BaF2 (110) (Fm-3m)/FeSi (110) (P2_13) by r²SCAN+rVV10 -> work of separation W_sep 0.74 J m-2, d_min (film–substrate) 1.77 Å, interface dipole potential -2.69 eV